According to B3LYP-D4/C-PCM, the second intermediate in the aqueous cleavage of the Zr-O bond of Zr(OH)F2-OZr(OH)3 (a cluster model of ZrO2) by HF with H3O⁺ (3 further explicit waters, etchant at 1 mol/L, its parts already together, a path on which the metal first binds the new group; at this point: with the bond whole and a new group other than water on the metal) has a Zr-O bond distance (bond to the leaving group) of 2.138 Å.